Simulation summary

intermetallic MgZrIrAl (space group No. 216) was studied in HSE, where its calculated band gap equals 1.44 eV. Within HISS, Mg3Hg2Se5 (space group I-4m2) is found to have a calculated smallest direct gap of 1.753 eV and a hole mass (harmonic mean over directions) of 0.458 m_e. A substitutional Cd impurity at the Ga site (Cd(Ga)) (site 6 of 6) in Ga3PAsSb (space group No. 6) (1 of 12 replaced) was studied in HSE, where its calculated widest gap near the Fermi level equals 0.470 eV and its calculated gap between filled and empty levels equals 0.000 eV. Within r2SCAN+D3(BJ)-ATM, Ba3RuCu2O9 (space group P-3m1) is found to have a density of states within about 0.4 eV of the Fermi level of 0.408 states/eV per atom, a spin polarisation near the Fermi level of 57.27 % and a largest spin moment on one atom of 0.911 μB. Within GGA-PBEsol, TiCoNi6 (space group P4/mmm) is found to have a density of states within about 0.4 eV of the Fermi level of 1.135 states/eV per atom, a spin polarisation near the Fermi level of -54.47 %, a largest spin moment on one atom of 1.816 μB, a magnetocrystalline anisotropy (positive for an easy axis) of -0.043 meV/atom, a magnetocrystalline anisotropy per volume (positive for an easy axis) of -0.642 MJ/m³ and an orbital moment of the most magnetic element of 0.128 μB. Within PET-OMat-S (machine-learned potential), Na3Ba3As2Bi (space group No. 189) is found to have a volume of 33.0 Å³/atom. A substitutional Sn impurity at the Al site (Sn(Al)) (site 2 of 6) in YInAl6N8 (yttrium indium aluminum nitride) (space group No. 6) (1 of 12 replaced) was studied in r²SCAN, where its lattice constant a equals 5.576 Å, its lattice constant b equals 3.250 Å, its lattice constant c equals 10.80 Å, its mean distance from the doped site to its 4 nearest neighbours equals 2.088 Å and its change in volume per atom equals 3.105 %. Within DFT-LDA, the intermetallic Au3Cu(100) surface (space group No. 139) (5.9 Å thick layer) is found to have a work function of 5.08 eV.